formula  symmetry  system  method  remark  result
Ti2PtAl5  Cmmm  -  PET-MAD-S 1.6 (machine-learned potential)  without LO-TO splitting  maximum zone-center phonon frequency (no LO-TO splitting) 391 cm^-1
Ba6HfO8  Fm-3m  -  SevenNet-0 (machine-learned potential)  -  volume 21 Å³ per atom
ordered ZnTe0.75Se0.25  P-43m  -  HSE06  doubtful: it includes the strain energy of another functional's geometry  enthalpy of mixing ΔH_mix from the F-43m end members ZnTe and ZnSe 17.13 meV/atom
Cs2VI3F  Immm  -  AM05  -  D(E) averaged from about 0.2 eV below to about 0.2 eV above E_F 0.419 states/eV per atom; near-E_F spin polarization 100 %; largest local spin magnetic moment μ_spin 2.901 μB
Co4Ni  Immm  +2.4% (100) biaxial strain  LDA+SOC  -  D(E) averaged from about 0.2 eV below to about 0.2 eV above E_F 1.230 states/eV per atom; largest local spin magnetic moment μ_spin 1.630 μB; maximum magnitude of the site-projected orbital moment 0.076 μB
CaHfPt2Al  I-4m2  -  r2SCAN  -  D(E) averaged from about 0.2 eV below to about 0.2 eV above E_F 0.621 states/eV per atom; directionally averaged bare plasma frequency 4.016 eV; ab-plane unscreened plasma frequency 4.230 eV; Drude plasma frequency for light polarized along c 3.548 eV; direction-averaged ρλ 14.60 10⁻¹⁶ Ω m²; ρλ perpendicular to the c-axis 13.12 10⁻¹⁶ Ω m²
BeZn2SSe2  Imm2  -  r2SCAN  -  low-frequency dielectric constant 9
GaAl2P2As  I-4m2  -  PBEsol+D3(BJ)  -  E_f -0.4 eV atom⁻¹
anti-ThCr2Si2-type La2BiO2  -  -  r2SCAN  -  volume 24 Å³ per atom
CdMoN2  P6_3mc  -  r2SCAN  without LO-TO splitting  maximum zone-center phonon frequency (no LO-TO splitting) 739 cm^-1
WPdPt  Cmcm  -  PET-OMat-S (machine-learned potential)  -  E_f -0.2 eV atom⁻¹
SrPdPt3Ag  R3m  -  PBEsol  -  D(E) averaged from about 0.4 eV below to about 0.4 eV above E_F 0.577 states/eV per atom; Voigt–Reuss–Hill shear modulus 58.86 GPa; Young's modulus (Voigt–Reuss–Hill average) 156.3 GPa; maximum zone-centre phonon frequency ω_max of the modelled cell 247.2 cm^-1; enthalpy of mixing ΔH_mix from the F-43m end members SrPd4Ag and SrPt4Ag -3.840 meV/atom; Voigt-Reuss-Hill Poisson ratio ν_VRH 0.328